When Os incorporated on the Hf sublattice in monoclinic HfO2 (P2_1/c) (M_tot = 0 μ_B at q = -2, M_tot = 1 μ_B at q = -3) is calculated with r2SCAN meta-GGA (remark: a lower electronic state was found; one charge is never the lowest (negative U); such energies were too low in their lab check), the vertical photoionization energy for electron emission from charge state -3 is 2.51 eV.